DFT results

Task: estimate the r2SCAN+rVV10 result for Cd<sub>2</sub>Sn<sub>2</sub>Sb<sub>3</sub>P [C2].
Answer: calculated bandgap 0.08 eV

Task: estimate the HSE06 result for TlMnNpCl<sub>6</sub> [P-31c].
Answer: calculated bandgap 3.67 eV

Q: What does HSE06 give for Fe<sub>2</sub>(O<sub>2</sub>)F<sub>5</sub> [Imma]?
A: The calculated bandgap is 0.85 eV.

Task: estimate the HSE06 result for orthorhombic Ba₂MnInTe₅ [Cmc2₁, no. 36].
Answer: calculated bandgap 0.00 eV

Q: What does HSE06 give for ordered BiSb<sub>0.5</sub>As<sub>0.5</sub> [R3m]?
A: The calculated bandgap is 0.00 eV.

Task: estimate the r²SCAN result for Li<sub>2</sub>MgRhO<sub>4</sub> [P2/m].
Answer: calculated bandgap 0.00 eV

Q: What does HSE06 give for BaPt(AsO4)2 [P-3]?
A: The calculated bandgap is 4.27 eV.

Task: estimate the r2SCAN+rVV10 result for K<sub>2</sub>HgReCl<sub>8</sub> [P2/m].
Answer: calculated bandgap 1.73 eV